GaCo8Fe4Ge3 (R-3m) / r²SCAN / density of electronic states at ε_F 0.16 per eV per atom
Cu3K2RbP2 (R-3m) / r²SCAN / mean Bader basin volume V_Bader of Rb 28.1 Å^3 / mean Bader basin volume V_Bader of K 20.5 Å^3 / mean Bader basin volume V_Bader of Cu 19.2 Å^3 / mean Bader basin volume V_Bader of P 31.3 Å^3
UCaRb2Se4 (P2/m) / r²SCAN+rVV10 / electric field gradient (EFG) V_zz at calcium nuclei 0.76 ×10²¹ V/m² / η of the EFG at Ca 0.34 / magnitude of the Ca quadrupole coupling constant 0.750 MHz / highest Ca NQR frequency 0.159 MHz
ZrHfBiO6 (Cmm2) / HSE06 / calculated E_g 1.33 eV
LaCa2SbO6 (P2_1/c) / r²SCAN / bulk modulus K 131 GPa
SrZn2InAl (I4mm) / r²SCAN / calculated E_g 0.00 eV
CrVO4-type TiPO4 (Cmcm) / r²SCAN+U / magnetic moment per atom 0.00 Bohr magnetons per atom
ReDy2O5 (I4/m) / HSE06 (remark: 4f levels left out) / calculated direct band gap 2.01 eV / calculated band gap including spin-orbit coupling 1.83 eV / calculated lowest direct energy gap with spin–orbit effects 1.88 eV
BaMg (Imma) / r²SCAN / ratio of absorption cross-section to particle volume for a small sphere suspended in water at wavelengths of 400 to 700 nm 28 μm²/μm³ / ratio of absorption cross-section to particle volume for a small sphere suspended in water at wavelengths of 700 to 1350 nm 8.4 μm²/μm³
PdCu2Rb3Cl9 (P-3m1) / r²SCAN+U / shortest Cu–Cl bond length 2.40 Å / shortest Pd–Cl bond length 2.43 Å / shortest Rb–Cl bond length 3.41 Å
In9Pt13 (C2/m) / r²SCAN / stiffness matrix element C11 277 GPa / stiffness matrix element C12 113 GPa / stiffness matrix element C13 120 GPa / stiffness matrix element C22 238 GPa / stiffness matrix element C23 147 GPa / stiffness matrix element C33 238 GPa
ordered Mg0.5Zn0.5Se0.5S0.5 (R3m) / r²SCAN / pressure derivative of the band gap 69.0 meV/GPa / calculated dE_g/d ln V -4.27 eV / calculated slope of the minimum direct gap vs. ln(V/V_0) -4.27 eV / bulk modulus B 61.9 GPa